First-principles data

[HSE06 on r²SCAN geometries] amorphous Ga-Zn-O with Ga:Zn = 2:1, hydroxyl's O at interstitial H (charge -1; with two electrons trapped on metals) (remark: such values missed their lab check; a learned potential made the glass; some sites may ionize in a larger cell; some sites aren't minima in HSE06; most sites include a lasting rearrangement of the glass): mean abs(C_Q) of ¹⁷O over 34 sites = 5.89 MHz, ¹⁷O NMR quadrupolar coupling magnitude abs(C_Q), lowest of 34 sites = 2.81 MHz, ¹⁷O C_Q magnitude (max of 34 sites) = 7.72 MHz, standard deviation (1σ) of the magnitude of the ¹⁷O quadrupolar coupling constant C_Q over 34 sites = 1.18 MHz, mean ¹⁷O abs(C_Q), 9 sites bonded to 2 Ga = 6.62 MHz, mean absolute nuclear quadrupole coupling constant C_Q of oxygen-17 across the 7 sites bonded to 1 gallium and 1 zinc neighbours = 6.59 MHz
[r2SCAN] amorphous In-Zn-O with In:Zn = 1:3, O atom (of those within 4 Å) whose 1s level changes most at an O vacancy holding one H (charge +1) (remark: such values missed their lab check; a learned potential made the glass; some sites aren't minima in HSE06; some sites include a lasting rearrangement of the glass): mean ¹⁷O abs(C_Q), 4 sites bonded to 4 Zn = 2.60 MHz
[LAK on r²SCAN geometries] amorphous InGaZnO4 of low density (5.53 g/cm³), O atom (of those within 4 Å) whose 1s level changes most at an O vacancy holding one H (charge -1; with two electrons trapped on metals) (remark: such values missed their lab check; a learned potential made the glass; some sites may ionize in a larger cell; some sites aren't minima in HSE06; some sites include a lasting rearrangement of the glass; most sites are probably less stable than at charge +1): mean abs(C_Q) of ¹⁷O over 29 sites = 3.75 MHz, ¹⁷O NMR quadrupolar coupling magnitude abs(C_Q), lowest of 29 sites = 1.63 MHz, ¹⁷O C_Q magnitude (max of 29 sites) = 5.70 MHz, standard deviation (1σ) of the magnitude of the ¹⁷O quadrupolar coupling constant C_Q over 29 sites = 1.32 MHz, mean absolute nuclear quadrupole coupling constant C_Q of oxygen-17 across the 3 sites bonded to 2 indium and 2 zinc neighbours = 2.35 MHz
[r2SCAN] In-Ga-Zn oxide (amorphous, 3:2:1 metal atomic ratio), O atom (of those within 4 Å) whose 1s level changes most at an O vacancy holding two H (charge 0) (remark: such values missed their lab check; a learned potential made the glass; some sites include a lasting rearrangement of the glass): mean abs(C_Q) of ¹⁷O over 8 sites = 3.00 MHz, ¹⁷O NMR quadrupolar coupling magnitude abs(C_Q), lowest of 8 sites = 1.06 MHz, ¹⁷O C_Q magnitude (max of 8 sites) = 4.75 MHz, standard deviation (1σ) of the magnitude of the ¹⁷O quadrupolar coupling constant C_Q over 8 sites = 1.47 MHz
[LAK on r²SCAN geometries] amorphous In-Ga oxide (In:Ga = 1:1), O atom (of those within 4 Å) whose 1s level changes most at interstitial H (charge -1) (remark: such values missed their lab check; a learned potential made the glass; some sites include a lasting rearrangement of the glass; most sites probably have a lower form): mean absolute nuclear quadrupole coupling constant C_Q of oxygen-17 across the 4 sites bonded to 2 indium and 2 gallium neighbours = 2.88 MHz, mean absolute nuclear quadrupole coupling constant C_Q of oxygen-17 across the 5 sites bonded to 3 indium and 1 gallium neighbours = 2.75 MHz, mean absolute nuclear quadrupole coupling constant C_Q of oxygen-17 across the 11 sites bonded to 1 indium and 2 gallium neighbours = 4.69 MHz
[r2SCAN] amorphous Ga-Zn-O with Ga:Zn = 5:1, O atom (of those within 4 Å) whose 1s level changes most at interstitial H (charge -1) (remark: such values missed their lab check; a learned potential made the glass; some sites include a lasting rearrangement of the glass; most sites probably have a lower form): mean abs(C_Q) of ¹⁷O over 32 sites = 4.86 MHz, ¹⁷O NMR quadrupolar coupling magnitude abs(C_Q), lowest of 32 sites = 2.51 MHz, ¹⁷O C_Q magnitude (max of 32 sites) = 6.38 MHz, standard deviation (1σ) of the magnitude of the ¹⁷O quadrupolar coupling constant C_Q over 32 sites = 1.12 MHz, mean absolute nuclear quadrupole coupling constant C_Q of oxygen-17 across the 8 sites bonded to 2 gallium and 1 zinc neighbours = 5.21 MHz, mean ¹⁷O abs(C_Q), 18 sites bonded to 3 Ga = 5.15 MHz
[r2SCAN] In-Ga-Zn oxide (amorphous, 2:1:3 metal atomic ratio), O atom (of those within 4 Å) whose 1s level changes most at interstitial H (charge -1) (remark: such values missed their lab check; a learned potential made the glass; some sites aren't minima in HSE06; some sites include a lasting rearrangement of the glass; most sites probably have a lower form): mean absolute nuclear quadrupole coupling constant C_Q of oxygen-17 across the 3 sites bonded to 2 indium and 1 zinc neighbours = 3.78 MHz, mean magnitude of the nuclear quadrupole coupling constant C_Q of ¹⁷O over the 3 sites bonded to 1 In, 1 Ga and 1 Zn = 4.58 MHz, mean magnitude of the nuclear quadrupole coupling constant C_Q of ¹⁷O over the 3 sites bonded to 1 In, 1 Ga and 2 Zn = 3.26 MHz, mean absolute nuclear quadrupole coupling constant C_Q of oxygen-17 across the 3 sites bonded to 1 indium and 3 zinc neighbours = 1.63 MHz
[r2SCAN] In-Ga-Zn oxide (amorphous, 2:1:1 metal atomic ratio), hydroxyl's O at an O vacancy holding two H (charge +2) (remark: such values missed their lab check; a learned potential made the glass; some sites include a lasting rearrangement of the glass): mean abs(C_Q) of ¹⁷O over 8 sites = 5.88 MHz, ¹⁷O NMR quadrupolar coupling magnitude abs(C_Q), lowest of 8 sites = 4.65 MHz, ¹⁷O C_Q magnitude (max of 8 sites) = 6.68 MHz, standard deviation (1σ) of the magnitude of the ¹⁷O quadrupolar coupling constant C_Q over 8 sites = 0.77 MHz
[r2SCAN] amorphous In-Zn-O with In:Zn = 1:2, hydroxyl's O at an O vacancy holding two H (charge +2) (remark: such values missed their lab check; a learned potential made the glass): mean abs(C_Q) of ¹⁷O over 7 sites = 5.41 MHz, ¹⁷O NMR quadrupolar coupling magnitude abs(C_Q), lowest of 7 sites = 4.32 MHz, ¹⁷O C_Q magnitude (max of 7 sites) = 6.52 MHz, standard deviation (1σ) of the magnitude of the ¹⁷O quadrupolar coupling constant C_Q over 7 sites = 0.84 MHz
[LAK on r²SCAN geometries] amorphous In-Zn-O with In:Zn = 1:5, O atom (of those within 4 Å) whose 1s level changes most at interstitial H (charge -1) (remark: such values missed their lab check; a learned potential made the glass; some sites aren't minima in HSE06; some sites include a lasting rearrangement of the glass; most sites probably have a lower form): mean ¹⁷O abs(C_Q), 7 sites bonded to 4 Zn = 2.55 MHz
[r2SCAN] amorphous In-Zn-O with In:Zn = 5:1, O atom (of those within 4 Å) whose 1s level changes most at an O vacancy (charge 0) (remark: such values missed their lab check; a learned potential made the glass; most sites may ionize in a larger cell; some sites aren't minima in HSE06; some sites include a lasting rearrangement of the glass): mean abs(C_Q) of ¹⁷O over 21 sites = 2.98 MHz, ¹⁷O NMR quadrupolar coupling magnitude abs(C_Q), lowest of 21 sites = 0.65 MHz, ¹⁷O C_Q magnitude (max of 21 sites) = 5.48 MHz, standard deviation (1σ) of the magnitude of the ¹⁷O quadrupolar coupling constant C_Q over 21 sites = 1.51 MHz, mean absolute nuclear quadrupole coupling constant C_Q of oxygen-17 across the 3 sites bonded to 2 indium and 2 zinc neighbours = 2.94 MHz, mean ¹⁷O abs(C_Q), 4 sites bonded to 3 In = 4.54 MHz
[r2SCAN] In-Ga-Zn oxide (amorphous, 5:1:6 metal atomic ratio), O atom (of those within 4 Å) whose 1s level changes most at an O vacancy holding one H (charge +1) (remark: such values missed their lab check; a learned potential made the glass; some sites include a lasting rearrangement of the glass): mean absolute nuclear quadrupole coupling constant C_Q of oxygen-17 across the 7 sites bonded to 1 indium and 3 zinc neighbours = 2.63 MHz